Within r2SCAN shifted to the HSE06 gap, Li₂CuSiS₄ [Pmn2₁, no. 31] is found to have a refractive index n along [100] at λ = 589 nm of 1.28, a RI at 589 nm (along b) of 1.78 and an index of refraction for c-polarized light (589 nm) of 1.65. Within r2SCAN shifted to the HSE06 gap, LaOS [I4/mmm, no. 139] is found to have a n⊥c (λ = 589 nm) of 2.18 and an index of refraction for c-polarized light (589 nm) of 2.36. Na₃Ca₂PaSe₆ [C2/m, no. 12] was studied in r2SCAN+rVV10 shifted to the HSE06 gap, where its refractive index along c* at a wavelength of 589 nm equals 2.35, its RI at 589 nm (along b) equals 2.43 and its refractive index n along [100] at λ = 589 nm equals 2.44. Within r2SCAN shifted to the HSE06 gap, SrV2O6 [C2/m] is found to have an index of refraction at 589 nm almost perpendicular to the ab-plane of 2.15, a RI at 589 nm (along b) of 2.22 and a refractive index at 589 nm in a direction 6° from the a axis of 2.35. Within r2SCAN+rVV10 shifted to the HSE06 gap, NaUI4 [C2/m] is found to have a refractive index at 589 nm in a direction 18° from the a axis of 2.03, a RI at 589 nm (along b) of 2.16 and a refractive index at 28° from [001] at a wavelength of 589 nm of 2.09. Within r2SCAN+rVV10 shifted to the HSE06 gap, C₁₅H₁₁BrO [P1̄, no. 2] is found to have a refractive index n for 589 nm light polarised nearly perpendicular to (010) of 1.63, a refractive index at 589 nm in a direction 21° from the a axis of 1.95 and a refractive index at 22° from [001] at a wavelength of 589 nm of 2.42. Within r2SCAN+rVV10 shifted to the HSE06 gap, BiS₂ (bismuth disulfide) [C2/m, no. 12] is found to have an index of refraction at 589 nm almost perpendicular to the ab-plane of 3.17, a refractive index at 589 nm in a direction 9° from the a axis of 3.63 and a RI at 589 nm (along b) of 3.83. Within r2SCAN shifted to the HSE06 gap, Sc₂In₄O₉ [P3̄c1, no. 165] is found to have a n⊥c (λ = 589 nm) of 2.06 and an index of refraction for c-polarized light (589 nm) of 2.00.